DFT results

At the RPBE//rev-vdW-DF2 level, *CH₂NH → *CHNH + *H over Ir(111) (remark: not checked against measurements) shows a ΔE_r (each adsorbed species calculated separately) of -0.22 eV. According to optB88-vdW//r²SCAN+rVV10, the reaction O-H* + Hf(NEtMe)4 → O-Hf(NEtMe)3* + HNEtMe (Hf(NEtMe)4 = tetrakis(ethylmethylamido)hafnium) at a full inhibitor layer of bis(dimethylamino)dimethylsilane (bound by SiMe2(NMe2)2 + H* → SiC4H12N* + C2H7N; 1.7 per nm²) on amorphous HfO2 with 6.7 OH per nm² (1.19 nm² cell) (remark: not checked against measurements; a surface atom is drawn up, over an unknown barrier; one patch of a glass that a learned potential made) has a ΔE_r for forming the adsorbed products from the non-interacting reactants of -0.63 eV and a reaction energy from the separated reactants to the separated products of -0.12 eV. At the RPBE//rev-vdW-DF2 level, the reaction C2* → 2 C* on Mo(110) precovered with 10.7 O per nm² (1.12 nm² cell) (remark: not checked against measurements; the layer rearranges into a higher form than its reference, and a lower one may exist; the layer has a lower arrangement that the search missed) shows a ΔE_r (each adsorbed species calculated separately) of -1.47 eV. According to optB88-vdW//rev-vdW-DF2, CH₃C(CH₂)CH₃_ads → CH₃C(CH₂)CH₂_ads + H_ads on aluminum-terminated RuAl(100) (remark: not checked against measurements) has a ΔE_r (each adsorbed species calculated separately) of -0.26 eV. At the RPBE//rev-vdW-DF2 level, the reaction Ti(N(CH3)2)2Cl* → Ti(N(CH3)2)2* + Cl* on Si-terminated C54-TiSi2(111) (remark: this method puts whole depositions too far uphill) shows a ΔE_r (each adsorbed species calculated separately) of 0.38 eV. According to rev-vdW-DF2, the reaction Rh(acac)(CO)2* → Rh(acac)(CO)* + CO* on Rh(211) (acac: acetylacetonate) (remark: this method puts whole depositions too far uphill) has a ΔE_r (each adsorbed species calculated separately) of -0.26 eV. At the rev-vdW-DF2 level, the elementary step TiHNCl* → TiHCl* + N* over the TiN(100) facet terminated by both nitrogen and titanium (remark: this method puts whole depositions too far uphill) shows a ΔE_r (each adsorbed species calculated separately) of 2.83 eV. At the optB88-vdW//r²SCAN+rVV10 level, the reaction [C4H9O]* + Ru(tmm)(CO)3 → [C4H9O]Ru(tmm)(CO)2* + CO (Ru(tmm)(CO)3 = tricarbonyl(trimethylenemethane)ruthenium) at a full inhibitor layer of butanal (bound by butanal + H* → C4H9O*; 3.0 per nm²) on hydroxylated monoclinic ZrO₂(1̄11) with 4.5 bridging OH nm⁻² (1.33 nm² cell) (remark: not checked against measurements; the separated products may be too high) shows a reaction energy from the separated reactants to the separated products of 1.26 eV. At the r²SCAN+rVV10//rev-vdW-DF2 level, the reaction Ru(CH3)Cp(CO)2* → Ru(CH3)Cp(CO)* + CO* on Ru(0001) (remark: this method puts whole depositions too far uphill) shows a ΔE_r (each adsorbed species calculated separately) of -0.58 eV. At the rev-vdW-DF2 level, breakdown of Al(C₂H₅)F₂ already adsorbed on Al/Co-terminated CoAl(110) into AlF₂* and C₂H₅* (remark: this method puts whole depositions too far uphill) shows a ΔE_r (each adsorbed species calculated separately) of -0.23 eV. According to rev-vdW-DF2, SiCl₃I* → SiCl₃* + I* on Si-terminated HfSi(210) (b < c < a) (remark: not checked against measurements; an adsorbate has partly split) has a ΔE_r (each adsorbed species calculated separately) of -0.93 eV. According to HSE06-D3(BJ)//r²SCAN+rVV10, the reaction O-H* + Mo(C6H6)2 → O-Mo(C6H6)(C6H6·H)* on β-Si₃N₄(0001) with 6.0 × 10¹⁴ cm⁻² OH and 6.0 × 10¹⁴ cm⁻² NH (1.50 nm² cell) (remark: not checked against measurements; a structure isn't fully relaxed; the slab has a lower form) has a ΔE_r for forming the adsorbed products from the non-interacting reactants of -0.16 eV. At the r²SCAN+rVV10 level, the etch step *WO2 + *O → WO3(g) (the W is an adatom, and takes O from the terrace) on W(110) with 3.5 O/nm² on the terrace (1.13 nm² cell) (remark: not checked against measurements) shows an E_rxn to the isolated products of 7.16 eV, a ΔE_r for forming the adsorbed products, before they desorb of 0.63 eV and a desorption energy of the gaseous reaction product of 6.53 eV. At the optB88-vdW//rev-vdW-DF2 level, the elementary step Rh(CH₂CHCH₂)₃* → Rh(CH₂CHCH₂)₂* + CH₂CHCH₂* on Si-terminated RhSi(011) in the MnP structure (b < a < c setting) (remark: this method puts whole depositions too far uphill) shows a ΔE_r (each adsorbed species calculated separately) of -2.18 eV. At the optB88-vdW//rev-vdW-DF2 level, the surface dissociation step Al(CH₃)ClF* + * → Al(CH₃)Cl* + F* on Al/Ir-terminated IrAl(110) (remark: this method puts whole depositions too far uphill) shows a ΔE_r (each adsorbed species calculated separately) of 0.76 eV. At the optB88-vdW//rev-vdW-DF2 level, C₂H₅_ads → C₂H₄_ads + H_ads on aluminum-terminated Al₃Ti(110) (remark: not checked against measurements) shows a ΔE_r (each adsorbed species calculated separately) of 0.56 eV.